Calculations on the a-ZrO₂/Al₃Tc interface with r2SCAN meta-GGA (remark: a learned potential made the glass) yield an electrode work function (WF) after interface cleavage of 4.17 eV and a work of adhesion W_ad for rigid separation of 2.13 J m-2.
With r2SCAN meta-GGA, we obtain for the a-HfO₂/Ti₃Be interface (remark: a learned potential made the glass) an electrode work function (WF) after interface cleavage of 3.64 eV and a work of adhesion W_ad for rigid separation of 3.94 J m-2.
Calculations on the a-Al₂O₃/ScY interface with r2SCAN meta-GGA (remark: a learned potential made the glass) yield an electrode work function (WF) after interface cleavage of 2.98 eV and a work of adhesion W_ad for rigid separation of 4.63 J m-2.
Calculations on the a-ZrO₂/Al₃Ni interface with r2SCAN meta-GGA (remark: a learned potential made the glass) yield an electrode work function (WF) after interface cleavage of 4.13 eV and a work of adhesion W_ad for rigid separation of 1.83 J m-2.
Calculations on the a-Al₂O₃/Ru₃Ga interface with r2SCAN meta-GGA (remark: a learned potential made the glass) yield an electrode work function (WF) after interface cleavage of 4.51 eV and a work of adhesion W_ad for rigid separation of 1.07 J m-2.
Calculations on the a-HfO₂/Y₃Ti interface with r2SCAN meta-GGA (remark: a learned potential made the glass) yield an electrode work function (WF) after interface cleavage of 3.02 eV.
Calculations on the a-ZrO₂/W₃Hf interface with r2SCAN meta-GGA (remark: a learned potential made the glass) yield an electrode work function (WF) after interface cleavage of 3.89 eV and a work of adhesion W_ad for rigid separation of 3.69 J m-2.
With r2SCAN meta-GGA, we obtain for the a-HfO₂/niobium trialuminide interface (remark: a learned potential made the glass) an electrode work function (WF) after interface cleavage of 4.24 eV and a work of adhesion W_ad for rigid separation of 2.03 J m-2.